{"compound": "bare Si0.5Ge0.5(100), with buckled dimers (p(2×2))", "system": "surface Ge atom (bonded to 3 Si, and to In of the adsorbate; 0.3 Å below the adsorbate-free surface's top heavy atom) beside reacted InMe3 (split into CH3In (on Ge and Si), CH3 (on Ge) and CH3 (on Si)), coverage 0.82 per nm²", "method": "PBEsol ΔSCF on r²SCAN+rVV10 geometries", "remark": "its lab check passed, but had no case like this; one random arrangement of the alloy; a 3p hole stands in for the 3d one; other products may be lower", "core-level Ge 3d5/2 binding energy (from the vacuum level of the adsorbate-free surface, calibrated to one measured line) [eV]": 33.67, "core-level Ge 3d5/2 binding-energy shift (relative to the substrate's own line) [eV]": -0.25}
{"compound": "Ga substituting for one Si atom in the top layer of the Co/Si-terminated CoSi2(110) surface", "method": "rev-vdW-DF2", "height of Ga above the clean surface's top atoms [Å]": 0.14, "displacement of Ga from the lattice site [Å]": 0.19, "distance from Ga to the nearest Co [Å]": 2.41, "distance from Ga to the nearest Si [Å]": 2.72, "Bader charge of Ga [e]": 0.32, "largest displacement of a host atom [Å]": 0.13}
{"compound": "4H-silicon carbide", "system": "Mn at the C position, 4H polytype, quasi-cubic (k) C site, charge +1, 2 unpaired electrons, Mn relaxed off the site, like an interstitial beside a vacancy, no free-carrier scattering, averaged over directions", "method": "r²SCAN + T-matrix and Boltzmann transport", "remark": "this method missed its lab check on dopants that give free carriers; the defect's scattering is probably a little low; leaves out scattering by the defect's spin or reorientation; rough, as it's largely extrapolated to long waves", "lattice thermal conductivity at 300 K (1e21 defects/cm³) [W/(m K)]": 66.6}
{"compound": "a free-standing (110) film of 6 cation layers cut from rutile (P42/mnm) TiO2", "system": "2×1 cell, bare, doped with 1 Sr for Ti and 1 O vacancy per 38 Å² cell, dopants in the middle layers", "method": "one-shot HSE06 on r²SCAN+rVV10 orbitals and geometries", "remark": "not checked against measurements", "solution energy (taking up rock-salt SrO and giving off rutile TiO2) [eV per Sr]": 0.889}
{"compound": "uncovered (111) face of rhodium", "system": "adsorbed product of the step Co(C5H5)(CO)* → Co(C5H5)* + CO* (earlier: CoCp(CO)2 dissociates at its bond to CO), coverage 1.01 per nm²", "method": "r²SCAN on r²SCAN+rVV10 geometries", "remark": "may be in another magnetic state; the product may have lower forms", "work function with the adsorbate [eV]": 4.96}
{"compound": "amorphous multicomponent oxide with In, Ga and Zn cations in a mole ratio of 10:1:1", "system": "In atom (bonded to 6 O; to 5 O without the defect; 2.69 Å from the defect) at interstitial H (charge -1; as a hydroxyl; nearest metals In at 2.5 Å, In at 2.6 Å, In at 2.7 Å, In at 2.7 Å and In at 3.0 Å)", "method": "HSE06 on r²SCAN geometries", "remark": "such values missed their lab check, which had only other elements; a learned potential made the glass; it may ionize in a larger cell; metals trap two of the electrons, and in HSE06 such forms are almost never as stable as charge +1; includes a lasting rearrangement of the glass", "quadrupole coupling C_Q of ¹¹⁵In [MHz]": 242}
{"compound": "ZnO", "space_group": "P63mc", "system": "wurtzite structure, in uniaxial strain normal to (11-20), lateral lattice held", "method": "RPBE", "true tensile stress (at 1.2% tensile strain) [GPa]": 2.04, "true tensile stress (at 3% tensile strain) [GPa]": 5.03, "true tensile stress (at 6% tensile strain) [GPa]": 9.58, "true tensile stress (at 9% tensile strain) [GPa]": 13.5, "true tensile stress (at 12% tensile strain) [GPa]": 16.5, "true tensile stress (at 15% tensile strain) [GPa]": 18.6}
{"compound": "α-aluminium oxide", "space_group": "R-3c, no. 167", "system": "vacancy-F pair (V_O–F_O), net spin 0 μB at charge +3 and 1 μB at charge +2, in a metastable form at charge +2", "method": "HISS", "remark": "the pair isn't bound at some charges; such values missed their lab check", "vertical emission energy if radiative (electron capture at charge +3) [eV]": 3.23, "vertical photoionization energy (electron release from charge +2) [eV]": 6.86, "vertical emission energy if radiative (hole capture at charge +2) [eV]": 2.58, "vertical photoionization energy (hole release from charge +3) [eV]": 6.21}
{"compound": "H2 adsorbate on Ru(0001) predosed with 1.9 cod per square nanometre", "system": "1.59 nm² cell, cod: 1,5-cyclooctadiene", "method": "rev-vdW-DF2", "remark": "an adsorbed state may be short-lived; only a state on top of the layer, and a chemisorbed one may have been missed", "net Bader charge on the adsorbate [e]": -0.02, "work function change on adsorption [eV]": -0.03, "highest harmonic wavenumber of the adsorbate [cm-1]": 4200}
{"compound": "C", "space_group": "Fd-3m", "system": "O on C's site next to a vacancy of C, net spin 3 μB at charge -1 and 2 μB at charge -2", "method": "HISS + one-dimensional multiphonon theory with HSE06 coupling", "remark": "the spin is unsure; a lower electronic state was found; such values missed their lab check badly, and real capture can be far faster", "direct multiphonon capture cross-section at 300 K (electron capture at charge -1) [cm²]": 4.5e-19}
{"compound": "step MoF6* + SiH3* → MoF5* + SiH3F* on the Mo/Si-terminated (110) facet of tetragonal MoSi2", "method": "harmonic transition-state theory on rev-vdW-DF2", "remark": "this method missed its lab check on barriers; only an estimate, as no saddle converged", "log10 of the forward rate constant in s⁻¹ (200 °C, per site at unit coverages)": 11.6, "log10 of the forward rate constant in s⁻¹ (300 °C, per site at unit coverages)": 11.8, "log10 of the forward rate constant in s⁻¹ (400 °C, per site at unit coverages)": 11.9, "log10 of the backward rate constant in s⁻¹ (300 °C, per site at unit coverages)": -6.6}
{"compound": "isolated Ga adatom on F-passivated Si(111) with one F per top-layer Si atom", "method": "DFT (PBEsol)", "remark": "the same calculation in r2SCAN+rVV10 missed its lab check on metal adatoms; an idealized termination", "adsorption energy from the free atom (negative if bound) [eV]": -1.798}
{"compound": "molybdenum", "space_group": "Im-3m, no. 229", "system": "brittle cleavage along a (100) sheet of Mn solutes occupying Mo lattice sites, 2.52 Mn per nm² or 1 per 4 primitive cells of the plane, neutral cell, cut between atomic planes 1.58 Å apart", "method": "r2SCAN meta-GGA", "remark": "r2SCAN probably overstates the clean faces' magnetism", "rigid separation energy (rigidly separated, far apart) [J/m²]": 6.894}
{"compound": "monoclinic zirconium oxide", "space_group": "P21/c, no. 14", "system": "Mg at the Zr position, charge 0, C1 symmetry", "method": "HSE06 at r²SCAN's lattice", "mean distance from Mg to 4 O neighbours (for the defect's Mg) [Å]": 2.079, "bond length O-O (at the defect) [Å]": 1.459}
{"compound": "O_i near SiO2/4H-SiC on the polar (0001) and (0001̄) faces (model 3)", "system": "5.6 Å into the 4H-SiC from interface 1, the Si face, (0001), of 4H-SiC against SiO2, bonded to 1 C + 2 Si at charge +2, bonded to 4 Si at charge -2", "method": "HSE06 hybrid DFT", "remark": "one site in one model; its depth differs with its charge; this method missed its lab check; includes rebonding", "mass-weighted displacement ΔQ between the charge states (0/-2) [amu^½ Å]": 16.2}
{"compound": "gas-phase reaction Ta(NH2)2F3 + NH3 → Ta(NH2)3F2 + HF", "method": "CCSD(T)//ωB97X-D3(BJ)", "remark": "the same calculation in ωB97M-V missed its lab check on transition metals' reaction enthalpies", "reaction enthalpy at 298 K [kJ/mol]": 83.6}